Simulation summary

gaseous VO, name: vanadium monoxide; r2SCAN-D4//ωB97X-D3(BJ); adiabatic IP: 7.60 eV
gaseous CH3CH2CH2NH; ωB97M-V//ωB97X-D3(BJ) (remark: not checked against measurements); first adiabatic ionization energy (cation relaxes to a rearranged structure): 5.17 eV
gaseous Mo(CO)6, name: hexacarbonylmolybdenum; B2GP-PLYP-D3(BJ)//ωB97X-D3(BJ) (remark: this method's mean absolute error is over its lab check's limit); adiabatic IP: 8.51 eV
gaseous Ge(CH2tBu)Cl3, name: trichloro(neopentyl)germane; ωB97M-V//ωB97X-D3(BJ) (remark: not checked against measurements; the ion is at best metastable); adiabatic IP: 9.86 eV